[PBEsol on HSE06 geometries] hexagonal La2O3 (space group P-3m1), oxygen divacancy, charge -2, spin 1, on the O site with 6 La at a mean 2.73 Å and the O site with 4 La at a mean 2.39 Å, about Cs symmetry, nucleus: La with 5 O at 2.35 to 2.88 Å, 3.81 Å from the atom with the most spin, mean of 2 alike (remark: hardly checked against measurements for such a metal; the orbital term is left out, and may be large; the isotropic part lacks core polarization): isotropic part of the ¹³⁹La hyperfine tensor = 3.50 MHz, anisotropic HF constant b of ¹³⁹La (defined by A∥ = a + 2b) = 7.30 MHz